First-principles data

- TiS3 (P21/m, no. 11), Te_S (site 2 of 3), sublattice concentration 1/24: r2SCAN+D3(BJ) calculated largest spacing between adjacent energy levels near the Fermi level 0.540 eV, calculated gap between the highest occupied and lowest unoccupied levels 0.540 eV; vs experimental value: undoped TiS3 (P21/m): band gap 1.3 eV
- GaIn6N7 (R-3, no. 148), Hg_In, sublattice concentration 1/12: r2SCAN substitution energy E_sub 3.27 eV